Simulation summary

AsGeRh (Pmn21, No. 31) | DFT (r2SCAN) | average volume per atom: 16.9 Å3/atom
ilmenite potassium metaantimonate, (0001) slab | HSE06, with the vacuum from r2SCAN+rVV10 | HSE06 ionisation potential (IP): 4.91 eV | E_vac − E_CBM (HSE06, most stable face): 0.00 eV